Neutral antisite Au on the Mn sublattice in AlCuAuMn (No. 216) (32-atom host supercell, chemical potentials taken from the elemental phases) was studied in MACE-MPA-0 (machine-learned potential), where its defect formation energy equals 0.25 eV. Within DFT (PBEsol), a (001) film of BaCaSn (about 10 Å thick, with Pd for the outermost Ba) is found to have a mean distance to the nearest neighbour of 2.918 Å, a height between the outermost atoms of 6.554 Å and a distance from a replaced site to the nearest atom of the rest of the film of 2.722 Å.